Computed values

bare (111)-oriented platinum surface, ordered monolayer of the phosphonic acid C11H26NO3P (R-PO(OH)2 → RPO3H* + ½ H2, R = 11-aminoundecyl), 5 molecules/nm², 1 per cell by rev-vdW-DF2 (remark: not checked against measurements) => work function of the unfunctionalized surface 5.98 eV
bare (0001)-oriented cobalt surface, ordered monolayer of the carboxylic acid C19H38O2 (R-COOH → RCOO* + ½ H2, R = octadecyl), 3.81 molecules/nm², 1 per cell by optB88-vdW on rev-vdW-DF2 geometries (remark: not checked against measurements; noisy by about 0.05 eV) => work function of the unfunctionalized surface 5.24 eV
bare (110)-oriented copper surface, ordered monolayer of the thiol C4H10S (R-SH → RS* + ½ H2, R = butyl), 3.72 molecules/nm², 1 per cell by optB88-vdW on rev-vdW-DF2 geometries (remark: not checked against measurements; noisy by about 0.05 eV) => work function of the unfunctionalized surface 4.75 eV
bare (111)-oriented aluminum surface, ordered monolayer of the amine C4H11N (R-NH2 → RNH2*, R = butyl), 4.15 molecules/nm², 2 per cell by BEEF-vdW on rev-vdW-DF2 geometries (remark: not checked against measurements) => work function of the unfunctionalized surface 4.27 eV
bare (111)-oriented iridium surface, ordered monolayer of the amine C10H6F17N (R-NH2 → RNH2*, R = 1H,1H,2H,2H-perfluorodecyl), 2.24 molecules/nm², 1 per cell by optB88-vdW on rev-vdW-DF2 geometries (remark: not checked against measurements; noisy by about 0.05 eV) => work function of the unfunctionalized surface 5.77 eV
uncoated θ-TaN(0001) whose outermost layer is Ta, ordered monolayer of the thiol C12H26S (R-SH → RS* + ½ H2, R = dodecyl), 4.48 molecules/nm², 1 per cell by optB88-vdW on rev-vdW-DF2 geometries (remark: not checked against measurements; noisy by about 0.05 eV) => work function of the unfunctionalized surface 5.27 eV
bare Ta(110), ordered monolayer of the thiol C6HF5S (R-SH → RS* + ½ H2, R = pentafluorophenyl), 4.35 molecules per nm², 2 per cell by optB88-vdW on rev-vdW-DF2 geometries (remark: not checked against measurements; noisy by about 0.05 eV) => work function of the unfunctionalized surface 5.00 eV
bare (0001)-oriented titanium surface, ordered monolayer of the amine C4H11N (R-NH2 → RNH2*, R = butyl), 3.85 molecules/nm², 2 per cell by optB88-vdW on rev-vdW-DF2 geometries (remark: not checked against measurements; r2SCAN+rVV10's magnetism here may be an artefact; noisy by about 0.05 eV) => work function of the unfunctionalized surface 4.58 eV
bare RuAl(110), ordered monolayer of the phosphonic acid C6H6F9O3P (R-PO(OH)2 → RPO3H* + ½ H2, R = 1H,1H,2H,2H-perfluorohexyl), 2.66 molecules per nm², 1 per cell by optB88-vdW on rev-vdW-DF2 geometries (remark: not checked against measurements; r2SCAN+rVV10's magnetism here may be an artefact; noisy by about 0.05 eV) => work function of the unfunctionalized surface 4.91 eV
uncoated NiAl(110) substrate, ordered monolayer of the amine C6H7N (R-NH2 → RNH2*, R = phenyl), 4.33 molecules/nm², 2 per cell by optB88-vdW on rev-vdW-DF2 geometries (remark: not checked against measurements; noisy by about 0.05 eV) => work function of the unfunctionalized surface 4.88 eV
uncoated RuO₂(110) substrate, ordered monolayer of the amine C4H11N (R-NH2 → RNH2*, R = butyl), 3.4 molecules/nm², 2 per cell by r2SCAN+rVV10 on rev-vdW-DF2 geometries (remark: not checked against measurements; r2SCAN+rVV10's magnetism here may be an artefact) => work function of the unfunctionalized surface 5.61 eV
bare (111)-oriented nickel surface, ordered monolayer of the thiol C11H25NS (R-SH → RS* + ½ H2, R = 11-aminoundecyl), 5.5 molecules/nm², 2 per cell by optB88-vdW on rev-vdW-DF2 geometries (remark: not checked against measurements; noisy by about 0.05 eV) => work function of the unfunctionalized surface 5.39 eV